Simulation summary

- dried non-crystalline SiO2 with strained, surface-exposed Si and free OH at an areal density of 1.4 nm⁻², C atom (bonded to H, O and C) of intact adsorbed butanal, coverage 0.69 × 10¹⁴ cm⁻²: r²SCAN ΔSCF on r²SCAN+rVV10 geometries (remark: its lab check passed, but had no case like this; one small patch, and a learned potential made the glass; the surface is metastable, as it has a lower form; at best metastable, as a reacted form is lower; less sure, as electrons probably drifted into a level that the hole pulls down) C 1s core ionization energy (relative to the vacuum level of the surface with no adsorbate, calibrated using one experimental peak) 294.49 eV